Formula	Space group	Method	Remark	Result
monoclinic GaInTe3	#9	HSE06 + spin-orbit coupling	-	undoped Seebeck coefficient with scattering by density of states (600 K) 417 μV/K; undoped Seebeck coefficient with scattering by density of states (900 K) 203 μV/K
monoclinic HgAg2GeTe3Se	#8	r2SCAN + spin-orbit coupling	The undoped crystal's own electrons and holes change the coefficient by 10 μV/K or more up to 10¹⁸ per cm³ at 300 K, up to 10¹⁹ at 600 K and up to 10²⁰ at 900 K, and the second set's often at heavier doping and lower temperature too. Those values, of which some even have their sign reversed, hang on the gap, and on giving electrons and holes the same relaxation time. r2SCAN usually makes a gap too narrow. HSE06 gives these bands a gap of 0.38 eV	undoped Seebeck coefficient with scattering by density of states (300 K) -95 μV/K; undoped Seebeck coefficient with scattering by density of states (600 K) -108 μV/K; undoped Seebeck coefficient with scattering by density of states (900 K) -99 μV/K